[MS1] monoclinic NbSn2PtTe7Se (Pm), -2.25% axial strain in the [001] direction: density of states N(E) averaged over approximately E_F ± 0.4 eV = 0.512 states/eV per atom
[GGA-PBEsol] orthorhombic PdIn (Pnma): density of states N(E) averaged over approximately E_F ± 0.4 eV = 0.374 states/eV per atom
[HISS] trigonal AuNi4Cu4In3 (P3m1), at p = 3 GPa: density of states N(E) averaged over approximately E_F ± 0.4 eV = 0.289 states/eV per atom
[HSE06] monoclinic Pt6Mn5Fe (C2/m), cell parameters taken from Ni6Mn5Fe (remark: doubtful: it relaxed to a cell whose proportions differ from the given one's by over 8%): density of states N(E) averaged over approximately E_F ± 0.4 eV = 0.249 states/eV per atom, spin polarization ratio near the Fermi energy = -9.53 %, largest local magnetic moment (spin contribution) = 4.093 Bohr magnetons